Simulation summary

Q: What does hybrid DFT (HSE06) give for the bismuth cadmium manganese oxide Bi2CdMnO6 (No. 146)?
A: The calculated Eg^dir is 2.10 eV.

Task: estimate the DFT (PBE) result for the potassium cadmium oxide K2CdO2 (No. 139).
Answer: calculated Eg^dir 1.71 eV

Q: What does HSE06+D3 give for P2Se2S (No. 36)?
A: The calculated Eg^dir is 2.09 eV, the calculated density is 3.43 g/cm3 and the decomposition energy (negative if stable) is 63 meV atom⁻¹.

Task: estimate the r²SCANh result for the bismuth sulfide Bi2S3 (No. 164).
Answer: calculated Eg^dir 1.70 eV, calculated band-gap energy (incl. SOC) 1.05 eV, calculated density 6.23 g/cm3 and decomposition energy (negative if stable) 33 meV atom⁻¹
Experimentally, Bi2S3 (Pnma) has a smallest direct gap of 1.7 eV (electrodeposited film) and a band gap of 1.3 eV (298 K). Experimentally, Bi2S3 (orthorhombic, Pnma) has a density of 6.81 g/cm³.

Q: What does r²SCAN+rVV10 give for TiPO3F3 (No. 2) (nonmagnetic calculation)?
A: The calculated Eg^dir is 3.36 eV.

Task: estimate the hybrid DFT (HSE06) result for the rubidium silver fluoride RbAgF4 (No. 12).
Answer: calculated Eg^dir 4.14 eV

Q: What does r²SCANh give for the sodium lithium zinc chloride NaLiZnCl4 (No. 82)?
A: The calculated Eg^dir is 6.05 eV, the calculated density is 2.31 g/cm3 and the decomposition energy (negative if stable) is 34 meV atom⁻¹.

Task: estimate the hybrid DFT (HSE06) result for the magnesium hafnium fluoride MgHfF6 (No. 84).
Answer: calculated Eg^dir 9.49 eV